r2SCAN run on orthorhombic V2Mo2Ge3Si5 (Amm2, No. 38), in the Nb2Mo2Ge3Si5 lattice finished: calculated band gap = 0.00 eV
PBE run on orthorhombic ZrNbAu2 (Amm2, No. 38) finished: calculated band gap = 0.00 eV
LDA run on orthorhombic ScGeSbTe4 (Cmme, No. 67), (001) plane strained biaxially by +1.6% finished: calculated band gap = 0.00 eV
GW (G₀W₀@PBE) run on AlB2N3 (Cm), +3.6% shear strain between [010] and [100] finished: calculated band gap = 3.76 eV
vdW-DF-C09 run on tetragonal Sr2SO (P4/mmm, No. 123), in the Ba2SO lattice finished: calculated band gap = 2.05 eV
r2SCAN+rVV10 run on rhombohedral Bi8Te9 (R-3m, No. 166), +1.5% strain applied along the [11-20] axis finished: calculated band gap = 0.00 eV
RPBE run on rhombohedral FePO3 (R3m, No. 160) finished: calculated band gap = 0.98 eV
PW91 run on AgP2BiSe6, sheet, -1.5% biaxial strain in its plane finished: calculated band gap = 1.49 eV
GFN1-xTB (tight binding) run on trigonal SnGe7Si4 (P3m1, No. 156) finished: calculated band gap = 0.00 eV
PBE run on tetragonal PbSnHf2O6 (P4/mmm, No. 123) finished: calculated band gap = 2.06 eV
PBE run on hexagonal MoSeTe (P-6m2, No. 187) finished: calculated band gap = 0.53 eV
optB88-vdW run on GeHf3O8 (P2/m) finished: calculated band gap = 2.41 eV
PBE run on YSc4GaN6 (P4mm), on the lattice of YSc4InN6 finished: calculated band gap = 0.15 eV
LDA run on monoclinic NiAgCu2 (P21/m, No. 11) finished: calculated band gap = 0.00 eV
HSE06@PBE run on trigonal HgZnS2 (P3m1, No. 156), +1.6% strain applied along the [0001] axis finished: calculated band gap = 1.22 eV
PBEsol+D3(BJ) run on cubic Li6MgF8 (Fm-3m, No. 225), (110) plane strained biaxially by +2% finished: calculated band gap = 8.14 eV